DFT results

Formula	System	Method	Remark	Adsorbate net charge from Bader charge analysis [e]	ΔΦ_ads [eV]	Highest unscaled harmonic adsorbate frequency ω_max [1/cm]
COOH adsorbed on Rh(111) precovered with 3.0 PF3 per nm²	1.01 nm² cell	rev-vdW-DF2	-	-0.23	0.02	3550
Ru(tmm)(CO)3 adsorbed on Ru(10-15) precovered with 11.8 H per nm²	1.69 nm² cell, tmm: trimethylenemethane	rev-vdW-DF2	a ligand is bound by another atom than usual	-1.09	-0.37	3078
Cu(P(CH3)3)Cp adsorbed on Al-terminated θ-CuAl2(001) precovered with 16.4 H per nm²	1.83 nm² cell	rev-vdW-DF2	may include a further rebuilding of the surface	-0.69	-1.22	3137